Simulation summary

initially bare Si(100), with buckled dimers (p(2×2)), after adding 13.5 F per nm², one impact of a neutral 5 eV F atom, incident along the normal, aimed at a point 0.1 Å from the highest Si atom, on a line that passes 1.30 Å from F 0.8 Å above the top and 1.50 Å from F 0.6 Å above the top, slab at 0 K, depths below the host's highest atom, negative above it | r2SCAN molecular dynamics (remark: one trajectory, not a mean) | depth of the projectile (at 58.6 fs) -2.01 Å | depth of the projectile (at 84.7 fs) -1.84 Å | depth of the projectile (at 108.1 fs) -1.65 Å | depth of the projectile (at 142 fs) -1.57 Å | depth of the projectile (at 198.2 fs) -1.05 Å | depth of the projectile (at 223.9 fs) -0.55 Å
GaN(10-10) surface without adsorbates, one impact of a neutral 15 eV Ar atom, incident along the normal, aimed at a point 0.1 Å from the middle of the widest gap between the top atoms, on a line that passes 1.64 Å from N at the top and 1.73 Å from Ga 0.3 Å below the top, slab at 0 K, depths below the host's highest atom, negative above it | r2SCAN molecular dynamics (remark: one trajectory, not a mean) | depth of the projectile (at 1.3 fs) -3.24 Å | depth of the projectile (at 8.9 fs) -2.59 Å | depth of the projectile (at 16.5 fs) -1.94 Å | depth of the projectile (at 24.3 fs) -1.31 Å | depth of the projectile (at 34.2 fs) -0.62 Å | depth of the projectile (at 40 fs) -0.34 Å
α-cristobalite SiO2(101) with 4.9 single silanols per nm², after adding 2.5 HCl per nm², one impact of a neutral 50 eV Ar atom, incident along the normal, on a line that passes 1.64 Å from O 0.3 Å below the top and 1.97 Å from H at the top, slab at 0 K, depths below the host's highest atom, negative above it | r2SCAN molecular dynamics (remark: one trajectory, not a mean) | depth of the projectile (at 26.1 fs) -0.07 Å | depth of the projectile (at 30.5 fs) 0.56 Å | depth of the projectile (at 40.1 fs) 1.69 Å | depth of the projectile (at 49.9 fs) 2.27 Å | depth of the projectile (at 106.9 fs) 4.43 Å | depth of the projectile (at 285.9 fs) 4.04 Å
reconstructed clean β-Si3N4(0001), one impact of a neutral 35 eV Ar atom, incident along the normal, on a line that passes 1.78 Å from N 0.8 Å below the top and 0.46 Å from Si 1.9 Å below the top, slab at 0 K, depths below the host's highest atom, negative above it | r2SCAN molecular dynamics (remark: one trajectory, not a mean) | depth of the projectile (at 34.5 fs) 0.91 Å | depth of the projectile (at 51.3 fs) 0.68 Å | depth of the projectile (at 68.5 fs) 0.19 Å | depth of the projectile (at 84.7 fs) -0.40 Å | depth of the projectile (at 115 fs) -1.69 Å | depth of the projectile (at 130.1 fs) -2.34 Å